1. AuCuI4RbTl (C2): HSE06 hybrid DFT maximum phonon frequency at Γ (simulation cell) 242.6 cm^-1
2. AuLaMgZn (Imm2): PET-OMat-S (machine-learned potential) maximum phonon frequency at Γ (simulation cell) 172.3 cm^-1
3. Cu2GaInO16W4 (C2): HSE06 hybrid DFT maximum phonon frequency at Γ (simulation cell) 924.1 cm^-1, alloy formation enthalpy from the C2/c parent compounds CuInW2O8 and CuGaW2O8 5.824 meV/atom
4. HfV2Mn (Immm): PET-OMat-S (machine-learned potential) maximum phonon frequency at Γ (simulation cell) 269.3 cm^-1
5. C3Ge2 (C2/m): r2SCAN meta-GGA maximum phonon frequency at Γ (simulation cell) 929.2 cm^-1
6. KLi2Bi (Pmmn): PBEsol+D3 maximum phonon frequency at Γ (simulation cell) 387.5 cm^-1
7. Br4In2Se (I4/mmm): r2SCAN meta-GGA maximum phonon frequency at Γ (simulation cell) 159.3 cm^-1
8. AgGaPd2 (P4/mmm): SevenNet-l3i5 (machine-learned potential) maximum phonon frequency at Γ (simulation cell) 217.5 cm^-1
9. CN2Ni (R-3m): DFT (PBEsol) maximum phonon frequency at Γ (simulation cell) 1971 cm^-1, maximum atom-resolved spin moment 1.159 μB
10. AgCuFr2S4 (Amm2): r2SCAN meta-GGA maximum phonon frequency at Γ (simulation cell) 387.3 cm^-1
11. AgBaS2TeY (Cmcm): PET-MAD-S 1.6 (machine-learned potential) maximum phonon frequency at Γ (simulation cell) 258.1 cm^-1
12. HfMgN4TiZn (P2/m): HSE06 hybrid DFT maximum phonon frequency at Γ (simulation cell) 712.4 cm^-1
13. Ba2PoTe (P4/mmm): r2SCAN meta-GGA maximum phonon frequency at Γ (simulation cell) 94.12 cm^-1, alloy formation enthalpy from the Fm-3m parent compounds BaPo and BaTe 3.871 meV/atom
14. AsCo2Ni2P (Imma): DFT (PBEsol) maximum phonon frequency at Γ (simulation cell) 459.1 cm^-1
15. AlCu2GaS2Se2 (P1): HSE06 hybrid DFT maximum phonon frequency at Γ (simulation cell) 429.4 cm^-1, alloy formation enthalpy from the I-4 parent compounds Cu2GaAlSe4 and Cu2GaAlS4 5.541 meV/atom
16. BrClCs2I4Pb (I4mm): HSE06 hybrid DFT maximum phonon frequency at Γ (simulation cell) 222.5 cm^-1
17. InMg2Zr (C2/m): SevenNet-0 (machine-learned potential) maximum phonon frequency at Γ (simulation cell) 227.9 cm^-1
18. Ga2SbTe4 (I4/m): PET-MAD-S 1.6 (machine-learned potential) maximum phonon frequency at Γ (simulation cell) 231.4 cm^-1
19. Ag2AlInSe6Zn2 (P1): r2SCAN meta-GGA maximum phonon frequency at Γ (simulation cell) 366.7 cm^-1, alloy formation enthalpy from the Cm parent compounds AgZnInSe3 and AgZnAlSe3 1.437 meV/atom
20. CGeSi2 (Cm): r2SCAN meta-GGA maximum phonon frequency at Γ (simulation cell) 769.9 cm^-1, alloy formation enthalpy from the P63mc parent compounds SiC and SiGe 277.2 meV/atom
21. ClIrO (P3m1): rVV10 maximum phonon frequency at Γ (simulation cell) 448.5 cm^-1
22. AgClF5SnTl (P1): r2SCAN meta-GGA maximum phonon frequency at Γ (simulation cell) 539.8 cm^-1, alloy formation enthalpy from the P312 parent compounds AgTlSnF6 and AgTlSnCl6 -12.56 meV/atom
23. BaO2Sr (P4/mmm): r²SCAN+D3(BJ) maximum phonon frequency at Γ (simulation cell) 384.0 cm^-1
24. AgBTeSe (I212121): r2SCAN meta-GGA maximum phonon frequency at Γ (simulation cell) 564.2 cm^-1